Calculations on a surface Zr atom (bonded to 7 O, and to O of the adsorbate; 1.7 Å below the adsorbate-free surface's top heavy atom) beside adsorbed atomic O on hydroxylated monoclinic ZrO2(-111) surface (4.5 bridging OH/nm²) (areal coverage of 0.75 per square nanometer) with PBEsol ΔSCF on r²SCAN+rVV10 geometries (remark: its lab check passed, but had no case like this; a bond of the surface opens; less sure for a transition metal in a compound) yield a Zr 3d5/2 core-level shift with respect to the substrate line of 0.17 eV.